DFT results

According to SG4, RbLi2ScAs2 (space group P-3m1) (remark: doubtful) has a mean high-frequency relative permittivity of 12.75 and a long-wavelength index of refraction (isotropic average) of 3.571.
At the DFT-PBEsol level, Na2InSbIBr5 (space group P1) shows a mean high-frequency relative permittivity of 5.283 and a long-wavelength index of refraction (isotropic average) of 2.299.
According to DFT-PBEsol, Ga2SiTe (space group I-42d) (-2% strain applied along the [001] axis) (remark: doubtful) has a mean high-frequency relative permittivity of 14.52 and a long-wavelength index of refraction (isotropic average) of 3.811.
At the r2SCAN+D3(BJ) level, cadmium hafnate (space group R-3) (keeping the MgHfO3 lattice) shows a mean high-frequency relative permittivity of 4.314, a long-wavelength index of refraction (isotropic average) of 2.077 and a signed birefringence (n_ε − n_ω) of -0.102.
According to DFT-r2SCAN, Mg4ZnCdO6 (space group C2/m) has a mean high-frequency relative permittivity of 3.611 and a long-wavelength index of refraction (isotropic average) of 1.900.
According to r2SCAN+D3(BJ)-ATM, scheelite LuNbO4 (space group I41/a) (+0.5% biaxial strain in the (001) plane) has a mean high-frequency relative permittivity of 4.579, a long-wavelength index of refraction (isotropic average) of 2.140 and a signed birefringence (n_ε − n_ω) of -0.082.
At the DFT-PBEsol level, K2PtS2 (space group Cmc21) shows a mean high-frequency relative permittivity of 5.413 and a long-wavelength index of refraction (isotropic average) of 2.327.
At the r2SCAN+D3(BJ) level, Cs4Li4PoTe3 (space group I4mm) shows a mean high-frequency relative permittivity of 4.371, a long-wavelength index of refraction (isotropic average) of 2.091 and a signed birefringence (n_ε − n_ω) of -0.096.
According to SOGGA11, Na2InGaH4 (space group Amm2) (+0.8% uniaxial strain along [001]) (remark: doubtful: the k-mesh, or the interpolation on it, may be too coarse) has a mean high-frequency relative permittivity of 7.784.
At the HLE16 level, Mg2AuGaS4 (space group I-42m) shows a mean high-frequency relative permittivity of 4.361, a long-wavelength index of refraction (isotropic average) of 2.088 and a signed birefringence (n_ε − n_ω) of -0.106.
According to DFT-PBEsol, Ga2BP3 (space group P3m1) (remark: doubtful) has a mean high-frequency relative permittivity of 10.73 and a long-wavelength index of refraction (isotropic average) of 3.275.
According to DFT-PBEsol, Zn3AsBr3 (space group Pm) (remark: doubtful) has a mean high-frequency relative permittivity of 5.349 and a long-wavelength index of refraction (isotropic average) of 2.313.
At the DFT (LDA) level, K3HCl2 (space group P-3m1) (keeping the Rb3HCl2 lattice) shows a mean high-frequency relative permittivity of 2.432, a long-wavelength index of refraction (isotropic average) of 1.560 and a signed birefringence (n_ε − n_ω) of -0.007.
At the DFT-r2SCAN level, orthorhombic barium disilicide (space group Pnma) (+1% strain applied along the [001] axis) (remark: doubtful) shows a mean high-frequency relative permittivity of 10.21 and a long-wavelength index of refraction (isotropic average) of 3.195.
At the DFT-r2SCAN level, In4S2Te3Se (space group P1) shows a mean high-frequency relative permittivity of 7.111 and a long-wavelength index of refraction (isotropic average) of 2.667.
According to DFT-r2SCAN, ordered MgS0.5Se0.25Te0.25 (space group Pm) has a mean high-frequency relative permittivity of 4.272 and a long-wavelength index of refraction (isotropic average) of 2.067.